Calculated properties

* amorphous phase of In-Ga-Zn-O with 5:1:3 cation stoichiometry, O atom (bonded to 3 In and 1 Zn; 2.69 Å from the defect) at interstitial H (charge +1; as a hydroxyl; nearest metals Zn at 2.4 Å, In at 2.5 Å, In at 2.8 Å, In at 3.0 Å and In at 3.1 Å): r²SCAN (remark: not checked against measurements; a learned potential made the glass; without the cell's charged background, about 0.2 eV higher per unit of positive charge; with the core hole its sign may differ) O 1s BE shift (initial state only) vs. mean O BE of the defect-free film -0.06 eV, initial-state O 1s core-level binding energy shift relative to the same atom in the defect-free structure 0.05 eV
* the Σ29 (520)[001] symmetric tilt grain boundary in bcc Ta: PBEsol (remark: not checked against measurements; the work of separation may be too high; may not be converged) work of separation, W_sep 4.01 J/m2
* wurtzite ZnO with Ca on 8.33% of the cation sites, (0001) film at 0% biaxial strain, one quasi-random Zn44Ca4O48 cell, single domain: LDA (remark: the same calculation in r2SCAN+rVV10 missed its lab check) d33,f (clamped film, out-of-plane) 7.35 pm/V
* elementary step CH3CH2C(O)CCHC* + O* → CH3CHC(O)CCHC* + OH* on Mo(110): optB88-vdW//rev-vdW-DF2 (remark: the same calculation in rev-vdW-DF2 missed its lab check) Ea relative to separately adsorbed reactants 1.33 eV
* a single Ir adatom at a B step (with a triangular microfacet), with Zn in every second site of its edge, of Ir(111): r2SCAN+rVV10 (remark: this method missed its lab check on barriers; the adatom is metastable, as it's lower once it enters or rearranges the surface; the program warned about an electronic state; the added element's arrangement is assumed) Ea for step descent by exchange (initial state at the upper step edge) 0.273 eV, Ehrlich–Schwoebel barrier for exchange (step-descent saddle energy minus terrace saddle energy) -0.334 eV
* adsorbed cyclic CH2CH2CH2CHCH on the CoAl(110) surface exposing both Al and Co: detailed balance with unit sticking on r2SCAN+rVV10//rev-vdW-DF2 (remark: the same calculation in rev-vdW-DF2 missed its lab check on binding energies; the slab's lower magnetic state isn't used) log10 k_des (s⁻¹) at 200 °C 0.6, log10 k_des (s⁻¹) at 300 °C 3.6, log10 k_des (s⁻¹) at 400 °C 5.7
* In-substituted rutile TiO2 (12-f.u. supercell, 2 In_Ti, 1 oxygen vacancy), lowest arrangement found, stress-free, space group Pm, the ideal rutile cell's axes a ≤ b, single domain at 0 K and fixed strain: r2SCAN+rVV10 with PBEsol's Born charges and ε∞ (remark: this method missed its lab check; the rutile cell can't hold a distortion that may lower it; the cell is polar, so this may be a frozen ferroelectric's response; undoped rutile TiO2 comes out much too soft) lowest eigenvalue of ε(0) 25.4, middle eigenvalue of ε_static 69.6, largest principal component of the total (electronic + ionic) static dielectric tensor 76.0
* gas-phase reaction Zr(CH2SiMe3)(NMe2)3 → Zr(NMe2)3 + CH2SiMe3: ωB97M-V//PBE0-D3(BJ) (remark: not checked against measurements) BDE_298 327.7 kJ/mol, reaction Gibbs energy, ΔrG, at T = 298 K and p = 1 bar 267 kJ/mol, reaction Gibbs energy, ΔrG, at T = 500 K and p = 1 bar 224 kJ/mol, reaction Gibbs energy, ΔrG, at T = 700 K and p = 1 bar 181 kJ/mol
* amorphous phase of In-Ga-Zn-O with 1:2:1 cation stoichiometry, Zn atom (bonded to 4 O; 3.92 Å from the defect) at an O vacancy (charge 0; the missing O was bonded to 1 In, 2 Ga and 1 Zn; nearest metals In at 1.4 Å, Ga at 1.8 Å, Zn at 2.5 Å, Ga at 2.5 Å and Ga at 3.5 Å): LAK on r2SCAN geometries (remark: such values missed their lab check; a learned potential made the glass) ⁶⁷Zn NMR quadrupolar coupling parameter C_Q -10.2 MHz
* pristine β-Si3N4(0001), Al atom (bonded to 3 N of the surface) of reacted AlCl3 (split into Al (on N) and 3 × Cl (on Si)), 0.67 nm⁻² coverage: PBEsol ΔSCF on r2SCAN+rVV10 geometries (remark: not checked against measurements; the surface is metastable, as it has a lower form; other products may be lower) ΔBE(Al 2p3/2) vs. gas-phase AlCl3 (reference Al bonded to 3 Cl) -1.93 eV
* tetragonal TiBaO3, S_O center, lattice site of multiplicity 1 and Wyckoff letter b, bonded to 2 Ti, bond lengths averaging 2.05 Å: DD-RSH-CAM (remark: the perfect host is probably unstable at 0 K) ε(2+/0) − Ev 1.88 eV, Ec − ε(2+/0) 2.47 eV
* gaseous GeCl(OH), name: chloro(hydroxo)germanium: binary-encounter-Bethe (BEB) theory on Hartree-Fock orbitals with an ωB97M-V threshold (remark: not checked against measurements) peak value of the total electron ionisation cross-section Q_ion 7.94 Å², electron energy at the ionization cross section maximum 72 eV
* quartz (SiO2) [P3221], O_i-Ge_Si, charge -2, atom: O with 1 Si at 1.67 Å and 1 Ge at 1.86 Å, part of the defect: r²SCAN ground-state q_Bader(O) -1.48 e, change in O Bader charge relative to the perfect crystal 0.15 e
* Si(100)-(2×1), with one H on each dimer atom, band of the antisymmetric deformation of CH3 bonded to N (8 modes per cell) at the reacting site after the step Si-H* + HfCp(NMe2)3 → Si-Hf(C5H5)(NMe2)2* + HNMe2, 1.2 nm² cell: PBEsol (remark: the product may have lower forms) ω_harm (intensity-weighted mean) 1407 1/cm
* OH adsorbed on Rh(111) with a precoverage of 6.0 CH3C nm⁻², slab area 1.01 × 10⁻¹⁴ cm² per cell: r2SCAN+rVV10//rev-vdW-DF2 (remark: the same calculation in rev-vdW-DF2 missed its lab check on clean surfaces; the slab's lower magnetic state isn't used) reaction energy of formation from gaseous H2O and gaseous H2 0.04 eV, adsorption energy relative to that on the clean surface (positive = destabilized) 0.23 eV
* GaN cluster model Ga(OH)2(H2O)-NH2 in the intermediate state of its Ga–N bond-breaking reaction with H3PO4 in water, 3 further explicit waters, etchant at 1 mol/L, a path on which the metal first binds the new group; at this point: with the bond whole and a new group other than water on the metal: B3LYP-D4/C-PCM Ga-N bond distance (bond to the leaving group) 1.985 Å
* amorphous InGaZnO4 generated with a cooling rate of 3 K/ps, In atom (with a share of the trapped electrons; neighbours O at 2.10, 2.25, 2.42 and 2.45 Å; nearest metal Ga at 2.66 Å; 3.48 Å from the defect) at interstitial H (charge -1; as a hydroxyl; nearest metals Ga at 2.4 Å, Zn at 2.5 Å, Zn at 2.9 Å, Zn at 2.9 Å and Ga at 3.1 Å): r²SCAN (remark: such values missed their lab check, which had only other elements; a learned potential made the glass; metals trap two of the electrons, and in HSE06 such forms are almost never as stable as charge +1) ¹¹⁵In nuclear quadrupole coupling constant (C_Q) -349 MHz, EFG asymmetry parameter η 0.74
* Al3Ti [I4/mmm], Fe_Al center, lowest-energy inequivalent site: optB86b-vdW on r2SCAN geometries (remark: not checked against measurements) dissolution energy of Fe with elemental bulk Fe and Al as reference states 1.23 eV
* m-HfO2, Au_i center, charge +3, atom: O with 1 Au at 1.99 Å and 3 Hf at 2.17 to 2.28 Å, 2.0 Å from the defect: HSE06 ΔSCF on r2SCAN geometries (remark: such values missed their lab check) O 1s BE shift referenced to the same crystallographic site in the pristine host 1.94 eV, ΔEB(O 1s) relative to the perfect-crystal O site average 1.68 eV
* monoclinic (P21/c) Hf0.5Zr0.5O2 with Mg on 3.12% of the cation sites and compensating vacancies on 1.56% of the O sites, clamped to the polar phase's (001) plane at -2% biaxial strain, in its own lowest orientation, one quasi-random Zr16Hf15MgO63 cell: r2SCAN+rVV10 (remark: not checked against measurements) smallest pseudocubic lattice constant 4.937 Å, intermediate pseudocubic lattice parameter 5.137 Å, largest of the three pseudocubic cell lengths 5.351 Å
* the gas-phase dissociation WCl4Br → WCl3Br + Cl: B2GP-PLYP-D3(BJ)//ωB97X-D3(BJ) (remark: not checked against measurements) bond dissociation energy at 0 K 2.87 eV
* amorphous phase of In-Ga-Zn-O with 1:3:6 cation stoichiometry, O atom (bonded to 1 In and 3 Zn; 3.30 Å from the defect) at an O vacancy (charge 0; the missing O was bonded to 2 Ga and 1 Zn; nearest metals Ga at 1.3 Å, Ga at 1.7 Å, Zn at 2.3 Å, Ga at 3.1 Å and Zn at 3.1 Å): HSE06 on r2SCAN geometries (remark: such values missed their lab check; a learned potential made the glass) nuclear quadrupole coupling constant C_Q of ¹⁷O 1.63 MHz
* gas-phase reaction Ir(C5Me5)(chd) → Ir(chd) + C5Me5, chd: 1,3-cyclohexadiene: a collision-limit estimate on ωB97M-V//PBE0-D3(BJ) (remark: not checked against measurements) log₁₀ of the upper-bound high-pressure-limit rate coefficient in s⁻¹ at 200 °C -36.6, log₁₀ of the upper-bound high-pressure-limit rate coefficient in s⁻¹ at 300 °C -26.4, log₁₀ of the upper-bound high-pressure-limit rate coefficient in s⁻¹ at 400 °C -19.2
* AlN (wurtzite), Er content 41.7% of cation sites, fully relaxed, single Al28Er20N48 SQS: r2SCAN+rVV10 effective coordination number (ECN) of Al 3.9, average bond distance of Al to its bonded neighbors 1.926 Å, effective coordination number (ECN) of Er 4.0, average bond distance of Er to its bonded neighbors 2.211 Å, effective coordination number (ECN) of N 3.4, average bond distance of N to its bonded neighbors 1.992 Å